Computed values

Calculations on [Pd(C3H4N2)(H2O)3]²⁺ in aqueous solution (square planar, singlet, ligand bound by 1 ring N, protonated at ring N; ligand, in any protonation state: pyrazole) with ωB97M-V/SMD//B3LYP-D4 with 12 explicit outer waters yield a net IAO charge on the outer-sphere waters of 0.55 e.
With ωB97M-V/SMD//B3LYP-D4 with 12 explicit outer waters, we obtain for [Ga(H2PO4)(H2O)5]²⁺ in aqueous solution (octahedral, singlet, ligand bound by 1 phosphoryl O, protonated at phosphoryl O ×2; ligand, in any protonation state: phosphate) a net IAO charge on the outer-sphere waters of 0.84 e.
Calculations on aqueous-phase [Cu(C2H7NO)(H2O)]+ (linear, singlet, ligand bound by 1 amine N, protonated at alcohol O; ligand, in any protonation state: ethanolamine) with ωB97M-V/SMD//B3LYP-D4 with 12 explicit outer waters yield a net IAO charge on the outer-sphere waters of 0.17 e.
With ωB97M-V/SMD//B3LYP-D4 with 12 explicit outer waters, we obtain for aqueous-phase [Au(C3H4N2)(H2O)]+ (linear, singlet, ligand bound by 1 ring N, protonated at ring N; ligand, in any protonation state: pyrazole) a net IAO charge on the outer-sphere waters of 0.26 e.
Calculations on aqueous-phase [La(C2H6O7P2)(H2O)6]+ (square antiprismatic, singlet, ligand bound by 2 phosphoryl O, protonated at alcohol O and phosphoryl O ×2; ligand, in any protonation state: 1-hydroxyethane-1,1-diphosphonate) with ωB97M-V/SMD//B3LYP-D4 with 12 explicit outer waters yield a net IAO charge on the outer-sphere waters of 0.35 e.
Calculations on [VO2F2]- (solvent: water) (tetrahedral, singlet) with ωB97M-V/SMD//B3LYP-D4 with 12 explicit outer waters yield a net IAO charge on the outer-sphere waters of -0.25 e.
Calculations on [MoOCl2(OH)(H2O)2] in water (octahedral, doublet) with ωB97M-V/SMD//B3LYP-D4 with 12 explicit outer waters yield a net IAO charge on the outer-sphere waters of 0.24 e.
Calculations on [WO2F3(H2O)]- (solvent: water) (octahedral, singlet) with ωB97M-V/SMD//B3LYP-D4 with 12 explicit outer waters yield a net IAO charge on the outer-sphere waters of -0.10 e.
With ωB97M-V/SMD//B3LYP-D4 with 12 explicit outer waters, we obtain for [MoO2(C9H6NO)(OH)(H2O)] in water (octahedral, singlet, ligand bound by 1 phenolic O and 1 ring N; ligand, in any protonation state: 8-hydroxyquinolinate) a net IAO charge on the outer-sphere waters of 0.12 e.
With ωB97M-V/SMD//B3LYP-D4 with 12 explicit outer waters, we obtain for aqueous-phase [CoF(OH)(H2O)4]+ (octahedral, singlet) a net IAO charge on the outer-sphere waters of 0.38 e.
With ωB97M-V/SMD//B3LYP-D4 with 12 explicit outer waters, we obtain for aqueous-phase [Cu(NH2OH)(OH)(H2O)3]+ (square pyramidal, doublet, ligand bound by 1 amine N, protonated at O on N; ligand, in any protonation state: hydroxylamine) a net IAO charge on the outer-sphere waters of 0.13 e.
Calculations on [CeF2(OH)(H2O)3] in water (octahedral, doublet) with ωB97M-V/SMD//B3LYP-D4 with 12 explicit outer waters yield a net IAO charge on the outer-sphere waters of -0.08 e.